Computed values

r²SCAN+D3(BJ) gives a neutral O vacancy (next to 2 Ti) in tetragonal BaTiO3 [P4mm] (40-atom cell) a calculated widest DOS gap near the Fermi level EF of 2.511 eV and a calculated occupied-unoccupied gap of 0.000 eV. When undoped BaTiO3 (perovskite, P4mm) is measured, the band gap is 3.3 eV (approximate).